Formula; Symmetry; Case; Theory; Result
wurtzite-derived Mg2SbN3; Cmc21, no. 36; -; r2SCAN; Θ_D (elastic) 538.6 K
Pd6AuCu; P4/mmm, no. 123; uniaxial [001] strain of +2.4%, laterally clamped; EAM (force field); "ΔE vs. the undeformed cell 5.362 meV per atom; σ_uniaxial (tensile > 0) 4.733 GPa"